Computed values

According to r2SCAN, the (110) surface of Zr-Ga compound Zr5Ga (No. 65) (top layer a half layer of Zr, then Zr and Zr) has an E_vac − EF of 3.37 eV.
At the r2SCAN level, the (100) surface of cobalt vanadium sulfide CoV2S4 (No. 12) (top layer a half layer of Co, then S) shows an E_vac − EF of 4.60 eV.
According to r2SCAN, the (101) surface of ScVP (P4/nmm) (ending in Sc over Sc) has an E_vac − EF of 3.50 eV.
At the r2SCAN+rVV10 level, the (010) surface of indium telluride In2Te (No. 63) (top layer Te, then In) shows an E_vac − EF of 4.48 eV.
According to r2SCAN+rVV10, a (110)-oriented stannite Cu2CdGeTe4 surface (top layer CdGeTe2, then Te) has an E_vac − EF of 5.20 eV.
According to r2SCAN, the (110) surface of Pr2Ni2Cd (P4/mbm) (ending in half a plane of Cd over Pr) has an E_vac − EF of 3.27 eV.
At the r2SCAN level, the (001) surface of Sr-La-Pt compound SrLaPt2 (No. 38) (top layer Sr, then Pt) shows an E_vac − EF of 2.00 eV.
At the r2SCAN level, the (111) surface of La-Mg-Ir compound La4MgIr (No. 216) (top layer 3 La, then Mg3Ir) shows an E_vac − EF of 2.71 eV.
At the r2SCAN level, the (110) surface of Nb5AlSn2 (I4/mcm) (ending in 2 Nb over Sn) shows an E_vac − EF of 3.99 eV.
According to r2SCAN, a (10-10)-oriented Ti2PbC MAX phase surface (top layer Pb (out of Ti2Pb), then 2 Ti (out of Ti2Pb) and 2 C) has an E_vac − EF of 3.72 eV.
According to r2SCAN, the (101) surface of Cu2Sb (P4/nmm) (ending in Sb over Cu) has an E_vac − EF of 4.75 eV.
According to r2SCAN, the (101) surface of lutetium copper silicide LuCu2Si2 (No. 139) (top layer a half layer of Lu, then Cu) has an E_vac − EF of 3.38 eV.
At the r2SCAN level, the (10-10) surface of La-Pd-Sn compound LaPdSn (No. 189) (top layer La, then Pd) shows an E_vac − EF of 2.71 eV.
At the r2SCAN level, the (100) surface of Fe-Co-Al compound FeCo3Al2 (No. 123) (top layer FeAl2, then 3 Co) shows an E_vac − EF of 3.77 eV.
According to r2SCAN, the (101) surface of europium iridium silicide EuIrSi3 (No. 107) (top layer Si, then Si and Ir) has an E_vac − EF of 4.85 eV.
At the r2SCAN level, the (103) surface of barium iridium gallium phosphide BaIr2GaP (No. 107) (top layer Ir, then P) shows an E_vac − EF of 3.73 eV.